[r2SCAN+rVV10] Si(111) surface with all other surface sites capped by H, reaction GeH4(g) → GeH3* + H* (dissociative adsorption) at two neighbouring top atoms (bare Si and bare Si), 1.15 nm² supercell: ΔZPE‡ (transition state minus adsorbed state) = -0.01 eV, zero-point vibrational energy (ZPVE) correction to the TS energy, relative to the separated reactants = -0.02 eV, zero-point vibrational contribution to ΔE_ads in the pre-reaction state = -0.01 eV, zero-point vibrational energy (ZPVE) correction to the reaction energy of the product relative to the separated reactants = 0.05 eV
[r2SCAN+rVV10] hydroxylated α-cristobalite SiO2(101) with 4.9 single silanols per nm², reaction O-H* + Ir(EtCp)(cod) → O-Ir(cod)* + EtCpH (first ligand exchange; cod = 1,5-cyclooctadiene), 1.63 nm² supercell (remark: the saddle may be that of another motion): ΔZPE‡ (transition state minus adsorbed state) = -0.05 eV, zero-point vibrational energy (ZPVE) correction to the TS energy, relative to the separated reactants = -0.04 eV
[r2SCAN+rVV10] H-precovered Si0.5Ge0.5(001)-(2×1), reaction site excepted, under −2.0% epitaxial strain to match Si, reaction SiH2Cl2(g) → SiH2Cl* + Cl* (dissociative adsorption; SiH2Cl goes to the Ge atom and Cl to the Si atom) at the two atoms of one dimer (bare Si and bare Ge), 2.36 nm² supercell (remark: one random arrangement of the alloy): ΔZPE‡ (transition state minus adsorbed state) = -0.01 eV, zero-point vibrational energy (ZPVE) correction to the TS energy, relative to the separated reactants = 0.00 eV, zero-point vibrational contribution to ΔE_ads in the pre-reaction state = 0.01 eV, zero-point vibrational energy (ZPVE) correction to the reaction energy of the product relative to the separated reactants = 0.02 eV